Computed values

With DFT (PBE), we obtain for a sheet of Ge4Te3Se a mean distance to the closest neighbouring atom of 2.662 Å, an out-of-plane distance between the outermost atoms of 3.079 Å, an a of 8.393 Å, a b lattice parameter of 8.720 Å, a mean Se–neighbor distance (3 nearest neighbors) of 2.604 Å and a mean Te–neighbor distance (3 nearest neighbors) of 2.844 Å. With DFT (PBEsol), we obtain for the (001) surface of MnP-type NiSi [Pnma] (8.3 Å film) a specific surface energy of 2.14 J m-2. Calculations on a (101) slab of PtSi4 [P4/nbm, tetragonal] (7.3 Å thick film) with BLYP yield a work function φ of 4.13 eV. With PET-MAD-S 1.6+D3(BJ) (machine-learned potential), we obtain for As4Br3P3 [Cm, monoclinic] a volume per atom of 26.0 Å³ per atom. Calculations on GeMg2N4Sn [Pc, monoclinic] with DFT (PBEsol) yield a density of 4.786 g cm⁻³, a mean distance to the closest neighbouring atom of 1.966 Å, an a of 5.330 Å, a b lattice parameter of 6.773 Å, a c-axis lattice parameter of 5.689 Å and a lattice angle β of the conventional cell of 90.02 deg. Calculations on a (100) slab of hafnium silicon selenide [P4/nmm, tetragonal] (7.1 Å thick film) with DFT (r2SCAN) yield a computed minimum direct band gap of 0.357 eV. Calculations on C3Nb2Ta2 [Cm, monoclinic] with DFT (PBEsol) yield a DOS near E_F (about ±0.4 eV) of 0.354 states/eV per atom. With DFT (PBE), we obtain for the (0001) surface of corundum-type V2O3 [R-3c] (9.6 Å film) a DOS near E_F (about ±0.2 eV) of 0.517 states/eV per atom, a spin polarization near the Fermi level of 79.02 % and a maximum atom-resolved spin moment of 1.778 μ_B. Calculations on a (010) film of WMoSi4 (about 8 Å thick ({001} on the underlying tetragonal axes), with As for the outermost Si) with DFT (r2SCAN) (remark: doubtful) yield a DOS near E_F (about ±0.2 eV) of 0.756 states/eV per atom. Calculations on a 2D form of rhombohedral graphite (carbon) [R-3m, rhombohedral] (4 ML) with AIREBO (force field) (remark: doubtful: it includes the strain energy of another functional's geometry) yield a cleaving energy of 0.31 J m-2. Calculations on Nb4Si3C [Pm-3m] with DFT (PBEsol) (remark: doubtful: it includes the strain energy of another functional's geometry) yield a ΔH_mix relative to NbC (Fm-3m) and NbSi (Fm-3m) of 287.4 meV per atom. Calculations on a neutral W antisite on the Hf site in HfO5W [Pmma, orthorhombic] (relative to the pure elements, supercell of 28 atoms) with vdW-DF2 (remark: doubtful: it includes the strain energy of another functional's geometry) yield an E_f of 3.84 eV. Calculations on MoS3SeW [Cm, monoclinic] with PBE+D3(BJ) yield an a of 12.38 Å, a b lattice parameter of 3.189 Å, a c-axis lattice parameter of 5.515 Å, a density of 7.018 g cm⁻³, a mean distance to the closest neighbouring atom of 2.421 Å and a lattice angle β of the conventional cell of 98.55 deg. With DFT (PBE), we obtain for Mo incorporated on the vanadium sublattice in B6Ta2V [R-3m, rhombohedral] (site fraction 1/4) an a of 5.319 Å, a c-axis lattice parameter of 9.811 Å, an avg. dopant–NN distance (12 neighbors) of 2.433 Å and a relative change in volume per atom of 0.751 %. Calculations on a neutral vacant Si site (6-fold site) in GeN8Si5 [R-3m, rhombohedral] (supercell of 28 atoms) with DFT (PBE) (remark: doubtful: the moment doesn't fit the electron count, so bands are partly filled on this k-mesh) yield a cell spin magnetic moment of 0.707 μ_B and a maximum atom-resolved spin moment of 0.128 μ_B. With MACE-MPA-0 (machine-learned potential), we obtain for BaBiClO2 [Cmcm, orthorhombic] an enthalpy of formation of -2.15 eV/atom. With MACE-MPA-0 (machine-learned potential), we obtain for Sn2GeSi11C2 [Cm] a Voigt–Reuss–Hill shear modulus of 29.59 GPa, an aggregate Young's modulus Y (VRH) of 77.14 GPa, a largest normal-mode wavenumber at the simulation cell's Brillouin-zone center of 557.2 cm-1 and a ΔH_mix relative to Ge3Si11C2 (Cm) and Sn3Si11C2 (Cm) of 18.52 meV per atom. Calculations on zirconium molybdate [P-3m1, trigonal] with PBE+D3(BJ) (remark: doubtful) yield a m_h* (harmonic average over directions) of 3.171 m0. With DFT (PBE), we obtain for a (110) slab of indium antimonide-I (9.4 Å thick film) a computed minimum direct band gap of 0.709 eV. As measured, bulk InSb (cubic, F-43m) has a band gap of 0.18 eV (300 K). With hybrid DFT (HSE06), we obtain for the (010) surface of Al5InP6 [Cm] (11.7 Å film) a conduction band minimum below the vacuum level of 4.23 eV. With hybrid DFT (HSE06), we obtain for Hf3SSe5 [P31m, trigonal] a computed E_gap of 1.06 eV. With PET-OMat-S (machine-learned potential), we obtain for Fe3HfMn3Si6 [P2, monoclinic] (remark: not the ground state) an incompressibility of 170 GPa. Calculations on As2NiTe2Zn [Pmn21, orthorhombic] with DFT (LDA) yield a DOS near E_F (about ±0.4 eV) of 0.260 states/eV per atom. Calculations on CNTh [C2/m, monoclinic] with DFT (PBEsol) yield a computed largest energy gap near the Fermi level of 1.325 eV and a computed occupied-unoccupied gap of 1.325 eV.